First-principles data

According to PBE0-D3(BJ)//ωB97X-D3(BJ), the gas-phase electron-impact dissociative ionization SbFCl + e⁻ → Cl⁺ + SbF + 2e⁻ (remark: not checked against measurements) has a thermodynamic energy threshold E_thr at 0 K of 16.33 eV.